According to r2SCAN molecular dynamics, a PKA on the Si sublattice of SiO2 (alpha-quartz phase, 4 bonds to oxygen, simulation cell of 180 atoms at 0 K, initial velocity roughly 3° from straight at a bond partner, 3° from head-on to a bonded neighbour and 109° from c, O atom 1.6 Å forward along the launch line and 0.1 Å off it, one run with recoil energy 29.7 eV) has a distance of the primary knock-on atom (PKA) from its initial position at 36.74 fs of 0.66 angstrom, a distance of the primary knock-on atom (PKA) from its initial position at 56.72 fs of 0.60 angstrom, a distance of the primary knock-on atom (PKA) from its initial position at 81.52 fs of 0.30 angstrom, a distance of the primary knock-on atom (PKA) from its initial position at 122.46 fs of 0.93 angstrom, a distance of the primary knock-on atom (PKA) from its initial position at 185.75 fs of 1.19 angstrom and a distance of the primary knock-on atom (PKA) from its initial position at 276.43 fs of 0.89 angstrom.